First-principles data

formula	case	theory	remark	result
reaction Si(OH)₃-OSn(OH)₃ + HF (aqueous Si–O cleavage, Sn silicate cluster model)	associative pathway, 3 additional explicit waters, etchant concentration 1 mol/L	LC-ωPBE-D3(BJ)/SMD//B3LYP-D4	this method missed its lab check; the metal has fewer neighbors than in many solids, so may react far more easily than its film; the metal may hold too few waters; forms with a further bridge, which can be much lower, were left out	ΔG‡ at 25 °C (maximum rise in G from the reactants or any prior minimum) 45.8 kJ mol⁻¹; log10 of the reaction rate per bond in 1/s from the Eyring equation at 25 °C with 1 M etchant 4.8
aqueous cleavage of the Si-O bond of SiF-O at a bridgehead of the cage Si(OSiH2O)3SiH (a cluster model of SiO2) by HF2⁻	associative alternative to the lowest reaction path identified, at 1 M etchant with 3 more explicit waters	r²SCAN-D4/SMD//B3LYP-D4	this method missed its lab check	ΔG‡ at 25 °C (maximum rise in G from the reactants or any prior minimum) 43.5 kJ mol⁻¹
aqueous-phase Si-C oxidation of Si(OH)F₂-CH₂SiH₃ (cluster model of either SiC or SiCO) by H₂O₂	multistep oxidation in 1 M etchant with 3 extra explicit solvent waters	PBE0-D3(BJ)/SMD//B3LYP-D4	this method missed its lab check	ΔG‡ at 25 °C (maximum rise in G from the reactants or any prior minimum) 118.8 kJ mol⁻¹; log10 of the reaction rate per bond in 1/s from the Eyring equation at 25 °C with 1 M etchant -8.0
acidic hydrolytic cleavage of the Ti-O bond joining TiF₃ and OSi(OH)₃ by H₃O⁺ in aqueous solution, as a cluster model of titanium silicate	3 more waters included explicitly, 1 mol dm⁻³ etchant, proceeds by hydrolysis	PBE0-D3(BJ)/SMD//B3LYP-D4	this method missed its lab check; the metal has fewer neighbors than in many solids, so may react far more easily than its film; the metal may hold too few waters; ωB97M-V's barriers on metals are below measured ones; forms with a further bridge, which can be much lower, were left out	ΔG‡ at 25 °C (maximum rise in G from the reactants or any prior minimum) 48.1 kJ mol⁻¹; log10 of the reaction rate per bond in 1/s from the Eyring equation at 25 °C with 1 M etchant 4.4